| Formula | System | Theory | Remark | Result |
|---|---|---|---|---|
| V_O–H pair near the orthorhombic Hf0.5Zr0.5O2(100)/amorphous SiO2 heterointerface | 1.8 Å into the orthorhombic Hf0.5Zr0.5O2 from interface 1 | TASK | one site in one model; a metastable level in HSE06; the same calculation in HSE06 missed its lab check | defect charge transition energy (+1/0) above the valence band edge of orthorhombic Hf0.5Zr0.5O2 4.72 eV; defect charge transition energy (0/-1) above the valence band edge of orthorhombic Hf0.5Zr0.5O2 3.93 eV |
| O vacancy with 2 N in place of 2 O beside it near the interface of orthorhombic Hf0.5Zr0.5O2(100) on amorphous Al2O3 | 0.7 Å into the amorphous Al2O3 from interface 1 | HISS | one site in one model; the glass itself may hold the carrier; the same calculation in HSE06 missed its lab check | defect charge transition energy (0/-1) above the valence band edge of orthorhombic Hf0.5Zr0.5O2 6.17 eV; defect charge transition energy (-1/-2) above the valence band edge of orthorhombic Hf0.5Zr0.5O2 6.28 eV |